Crystal & Symmetry & Case & Method & Remark & Result \\
\hline
ordered Hf$_{0.5}$Zr$_{0.5}$O$_2$ & No. 7 & Al$_{\mathrm{Zr}}$-C$_{\mathrm{O}}$, polar orthorhombic phase, Hf and Zr in alternate (001) planes, charge 0, spin 1/2, on the O site with 1 Hf and 2 Zr at a mean 2.11 Å, about C1 symmetry, nucleus: Zr with 7 O at 2.11 to 2.29 Å, 3.09 Å from the atom with the most spin & PBEsol on HSE06 geometries & - & ⁹¹Zr quadrupole coupling constant C$_Q$ 15.5 MHz; spin density integrated over the atom's Voronoi cell 0.012 electrons \\
baddeleyite (zirconium dioxide) & - & F$_{\mathrm{O}}$-N$_{\mathrm{O}}$, charge +1, spin 1/2, on the O site with 3 Zr at a mean 2.09 Å and the O site with 3 Zr at a mean 2.09 Å, about C1 symmetry, nucleus: Zr with 5 O at 2.04 to 2.23 Å, 1 F at 2.20 Å and 1 N at 2.20 Å, 2.2 Å from the atom with the most spin & HSE06 & this charge is never the stable one & ⁹¹Zr quadrupole coupling constant C$_Q$ -37.4 MHz; nuclear quadrupole coupling asymmetry η 0.79; spin density integrated over the atom's Voronoi cell -0.009 electrons; net s-electron spin within the atom's projector augmented-wave sphere -0.003 electrons; l = 1 component of the spin population in the atom's PAW sphere -0.001 electrons; d-projected spin magnetization within the atom's PAW sphere -0.010 electrons \\
alpha-Al2O3 & R-3c & N on O's site next to Zr on Al's site, charge -1, spin 1/2, about C1 symmetry, nucleus: Zr with 1 N at 2.06 Å and 5 O at 2.07 to 2.22 Å, part of the defect and with the most spin & PBEsol on HSE06 geometries & not checked against measurements; the sign means little, as η is near 1 & ⁹¹Zr quadrupole coupling constant C$_Q$ -21.3 MHz \\
wurtzite aluminum nitride & No. 186 & Si$_{\mathrm{Al}}$-Zr$_{\mathrm{Al}}$, charge 0, spin 1, about C1 symmetry, nucleus: Zr with 5 N at 2.12 to 2.67 Å, part of the defect and with the most spin & HSE06 & not checked against measurements & ⁹¹Zr quadrupole coupling constant C$_Q$ 15.7 MHz; nuclear quadrupole coupling asymmetry η 0.76 \\